DFT results

| Compound | Symmetry | Theory | Result |
|---|---|---|---|
| orthorhombic TaSiC2 | Pmn21 | r2SCAN | formation energy from the elements 0.0 eV atom⁻¹ |
| tetragonal Sr2AuAg | P4/mmm | r2SCAN | cell volume per atom 29 Å³/atom |
| rhombohedral Ba2AuO2Cl | R-3m | MACE-MPA-0 (machine-learned potential) | VRH shear modulus G 12.75 GPa; VRH-averaged elastic modulus E 34.44 GPa; elastic stiffness constant C11 59.18 GPa; elastic stiffness constant C12 33.21 GPa; elastic stiffness constant C13 25.36 GPa; elastic stiffness constant C33 60.30 GPa |
| orthorhombic Mn2N | Pnnm | r2SCAN | magnetic moment per atom 1.7 μB/atom |